a-GaZnO (Ga:Zn = 2:1), O atom (bonded to 2 Ga and 1 Zn; 3.36 Å from the defect) (the lower in coupling of 2 such) at an O vacancy with two H 3.4 and 5.8 Å away (charge +2; as one H on metal and a hydroxyl; the missing O was bonded to 2 Ga and 1 Zn; the metals nearest to the vacant site are Ga at 1.7 Å, Ga at 2.0 Å, Zn at 2.2 Å, Ga at 3.3 Å and Zn at 3.4 Å)
functional: r²SCAN
remark: such values missed their lab check; a learned potential made the glass; includes a lasting rearrangement of the glass
C_Q (e²qQ/h) of ¹⁷O: 4.48 MHz
asymmetry parameter of the nuclear quadrupole interaction: 0.08

a-GaZnO (Ga:Zn = 5:1), O atom (bonded to 3 Ga; 3.35 Å from the defect) at interstitial H (charge -1; as a hydroxyl; nearest metals Ga at 2.3 Å, Ga at 2.3 Å, Zn at 3.0 Å, Ga at 3.0 Å and Ga at 3.1 Å)
functional: r²SCAN
remark: such values missed their lab check; a learned potential made the glass; the structure isn't a minimum in HSE06; metals trap two of the electrons
C_Q (e²qQ/h) of ¹⁷O: 5.07 MHz
asymmetry parameter of the nuclear quadrupole interaction: 0.61

amorphous In-Zn oxide (In:Zn = 2:1), O atom (bonded to 3 In and 1 Zn at 2.10 to 2.27 Å), defect-free, quenched sample 5
functional: HSE06 on r²SCAN geometries
remark: such values missed their lab check; a learned potential made the glass
C_Q (e²qQ/h) of ¹⁷O: 2.82 MHz

a-InGaO (In:Ga = 1:1), O atom (bonded to 4 In; 3.91 Å from the defect) at interstitial H (charge -1; as H on metal; nearest metals In at 1.7 Å, Ga at 2.7 Å, In at 2.8 Å, Ga at 2.8 Å and Ga at 3.4 Å)
functional: r²SCAN
remark: such values missed their lab check; a learned potential made the glass; usually not the lowest form at this charge
C_Q (e²qQ/h) of ¹⁷O: -2.64 MHz
asymmetry parameter of the nuclear quadrupole interaction: 0.18

a-InZnO (In:Zn = 5:1), O atom (bonded to 2 In and 2 Zn; 2.86 Å from the defect) at an O vacancy holding one H (charge +1; as H on metal; the missing O was bonded to 1 In and 2 Zn; nearest metals Zn at 1.8 Å, Zn at 1.9 Å, In at 2.0 Å, In at 3.2 Å and In at 3.7 Å)
functional: r²SCAN
remark: such values missed their lab check; a learned potential made the glass
C_Q (e²qQ/h) of ¹⁷O: 2.82 MHz
asymmetry parameter of the nuclear quadrupole interaction: 0.32

amorphous In-Ga-Zn oxide (In:Ga:Zn = 1:4:1), O atom (bonded to 2 In and 1 Ga; 3.05 Å from the defect) at interstitial H (charge -1; as a hydroxyl; nearest metals Zn at 2.7 Å, In at 2.7 Å, In at 3.1 Å, Zn at 3.2 Å and Ga at 3.3 Å)
functional: HSE06 on r²SCAN geometries
remark: such values missed their lab check; a learned potential made the glass; metals trap two of the electrons, and in HSE06 such forms are almost never as stable as charge +1
C_Q (e²qQ/h) of ¹⁷O: 4.72 MHz

a-GaZnO (Ga:Zn = 1:1), O atom (neighbours Ga at 1.85 Å (which has 4 O), Ga at 1.94 Å (4 O), Ga at 2.00 Å (5 O), Zn at 2.13 Å (4 O); 3.28 Å from the defect) at an O vacancy (charge +2; the missing O was bonded to 2 Ga and 1 Zn; nearest metals Ga at 2.7 Å, Ga at 3.2 Å, Ga at 3.3 Å, Zn at 3.4 Å and Ga at 3.5 Å)
functional: HSE06 on r²SCAN geometries
remark: such values missed their lab check; a learned potential made the glass; includes a lasting rearrangement of the glass; the sign means little, as η is near 1
C_Q (e²qQ/h) of ¹⁷O: 2.16 MHz
asymmetry parameter of the nuclear quadrupole interaction: 0.90

amorphous mixed oxide of indium, gallium and zinc in the atomic proportions 2:1:3, O atom (bonded to 1 In and 3 Zn at 1.95 to 2.25 Å), no defects, quench #7
functional: HSE06 on r²SCAN geometries
remark: such values missed their lab check; a learned potential made the glass
C_Q (e²qQ/h) of ¹⁷O: 2.13 MHz